Computed values

crystal & system & functional & remark & result \\
\hline
a-In–Ga–Zn–O with cation ratio In:Ga:Zn = 1:1:2 & O atom (neighbours Zn at 1.88 Å (which has 3 O), Zn at 1.99 Å (4 O), In at 2.25 Å (6 O), In at 2.53 Å (5 O); 2.4 Å from the defect) at an O vacancy (charge +2; the missing O was bonded to 1 Ga and 3 Zn; nearest metals Zn at 2.1 Å, Zn at 2.3 Å, Ga at 2.9 Å, Zn at 2.9 Å and Zn at 3.4 Å), smeared by 1 eV, energy axis anchored to the peak position measured for ZnO & LAK with a full core hole on r2SCAN geometries & such values missed their lab check; a learned potential made the glass & leading-edge position of the O K-edge XAS at σ$_{abs}$ = 0.25 Mb 531.57 eV; centre of gravity of the oxygen K-edge X-ray absorption spectrum over 528–548 eV 538.01 eV; O K-edge XANES peak energy (peak 1 of 3) 533.1 eV; O K-edge absorption peak energy (2nd of 3 peaks) 537.3 eV; O K-edge XAS peak energy E$_{peak}$ (3rd of 3) 542.2 eV \\
Ni(acac)2 adsorbed on Ni/Si-terminated NiSi(111) precovered with 2.6 H per nm² & 1.54 nm² cell, acac: acetylacetonate & optB88-vdW//rev-vdW-DF2 & the same calculation in rev-vdW-DF2 missed its lab check on clean surfaces & adsorption energy (negative values indicate binding) -2.59 eV \\
an SnS-type monolayer of SiGeTe2 (Si and Te above, Ge and Te below) & in a form with no polar shift, on the polar form's lattice & r2SCAN meta-GGA & not checked against measurements; the gap closes away from the polar form, so it's sensitive to the k-mesh; the gap closes, so it's sensitive to the k-mesh & relative energy E$_{rel}$ with the polar configuration as reference 211.10 meV per 4-atom cell \\
amorphous Al2O3 on amorphous SiO2 & O atom (bonded to 2 Si at 1.55 to 1.68 Å with an angle of 146°; 2.4 Å from the defect's centre; 6.4 Å into the amorphous SiO2 from the other interface) at an O vacancy (charge +2; 5.9 Å into the amorphous SiO2 from the interface) in a stack & r2SCAN ΔSCF on HSE06 geometries & atoms' shifts narrowly missed their lab check; one small model of the interface; a final state kept from drawing electrons into an empty level & O 1s core-level shift (CLS) referenced to the same atom in the defect-free cell 3.27 eV \\
gas-phase reaction cyclo[C(CHCHO)CHCHCHCH] → cyclo[C(CHCO)CHCHCHCH] + H & - & r2SCAN-D4//PBE0-D3(BJ) & - & ΔH$_{rxn}$ at 298 K 282.9 kJ/mol \\
theta-TaN(0001) terminated by Ta & ordered monolayer of the thiol C8H18S (R-SH → RS* + ½ H2, R = octyl), Γ = 4.48 molecules nm⁻², 1/cell & rev-vdW-DF2 & not checked against measurements & φ (uncoated substrate) 5.31 eV \\
the reaction CH3CH2OH* → CH3CHOH* + H* on Ru(0001) precovered with 2.9 PF3 per nm² & 1.02 nm² cell & rev-vdW-DF2 & this method missed its lab check on clean surfaces' barriers; any barrier to entering the layer is left out & transition-state energy referenced to the vapour-phase reactant -0.32 eV \\
Mo substituting for Cu at the Σ5 (210)[001] symmetric tilt grain boundary in fcc Cu & one Mo atom per 0.14 nm² of boundary, pulled along its normal at 0 K with the lateral lattice held, 30-site bicrystal 3.6 Å across at its narrowest with boundaries 12 Å apart, strain counted from the clean bicrystal's length & r2SCAN meta-GGA & not fully relaxed & largest void radius at 27% strain (measured to the nearest nucleus) 2.7 Å; maximum transverse slip between neighbouring atoms at 27% strain 1.6 Å \\
monoclinic zirconium dioxide & scandium substitutional on zirconium neighboring a carbon substitutional on oxygen, charge-state-specific ground-state geometry & DD-r2SCAN & the supercell may bias an open shell's anisotropy; not checked against measurements & strain derivative of the defect formation energy, dE_f/dε, for biaxial tension in the (001) plane, q = +1, E$_{F}$ at the VBM -9 meV/%; slope of defect formation energy vs. tensile strain, uniaxial stress along [100], charge +1, Fermi level at the valence band edge -41 meV/% \\
near-interfacial V_O center in the SiO$_{2}$ (amorphous)/β-Ga$_{2}$O$_{3}$(010) stack & β-Ga$_{2}$O$_{3}$ side of interface 1, 5.3 Å deep, site bound to 3 Ga atoms & r2SCAN meta-GGA & one site in one model; the same calculation in HSE06 missed its lab check & ε(+2/0) above the β-Ga$_{2}$O$_{3}$ valence band maximum 1.98 eV \\
Ta(CH$_{3}$)$_{3}$Cl$_{2}$ + GeH$_{4}$ → TaH(CH$_{3}$)$_{2}$Cl$_{2}$ + GeH$_{3}$CH$_{3}$ (gas-phase ligand exchange) & - & transition-state theory with Eckart tunneling on ωB97M-V//ωB97X-D3(BJ) & not checked against measurements & log10(k$_{∞}$/k$_{coll}$) at 100 °C -26.2; log10(k$_{∞}$/k$_{coll}$) at 200 °C -21.7; log10(k$_{∞}$/k$_{coll}$) at 300 °C -18.8; log10(k$_{∞}$/k$_{coll}$) at 400 °C -16.7 \\
dissociation of Ir(acac)3* into Ir(acac)2* and acac* on Ir(111) with 11.2 preadsorbed Al atoms per nm² & 1.61 nm² cell, acac: acetylacetonate & rev-vdW-DF2 & the surface itself rearranges; the layer rearranges into a higher form than its reference, and a lower one may exist; the search may have missed a lower arrangement of the layer; DFT didn't follow the whole path & breaking Ir-O bond distance at the TS 2.12 Å; ν‡ (magnitude of the imaginary frequency, fixed slab) 168 cm^-1; Bader charge on the adsorbate in the transition state (net) -5.12 e; zero-point vibrational energy correction to the forward reaction barrier -0.05 eV \\